Calculated properties

gaseous InBrI⁺, singlet, cation of: bromoiodoindium by ωB97X-D3(BJ) => distance between In and Br 2.335 Å, distance between In and I 2.498 Å, Br–In–I angle 180 degrees